First-principles data

r2SCAN meta-GGA gives LaMgGa [No. 189] a mean La Bader volume of 26.0 Å^3, a mean Mg Bader volume of 9.9 Å^3 and a mean Ga Bader volume of 40.9 Å^3. r2SCAN+rVV10 predicts that RbBiZn2Br8 [R-3] has a Rb-site V_zz of 1.57 ×10²¹ V/m², a η_Q(Rb) of 0.00, a magnitude of e²qQ/h at the Rb site of 5.08 MHz, a Rb NQR frequency ν_NQR (highest line) of 2.54 MHz, a Bi-site V_zz of -0.68 ×10²¹ V/m² and a η_Q(Bi) of 0.00. r2SCAN meta-GGA predicts that Y2NiGa [P4/mmm] has a reflectivity (450 nm) of 46 %, a reflectivity (550 nm) of 49 %, a reflectivity (633 nm) of 51 % and a reflectivity (650 nm) of 51 %. r2SCAN+rVV10 gives MnInAlTe4 [I-4] an electron band mass of 0.54 m_e.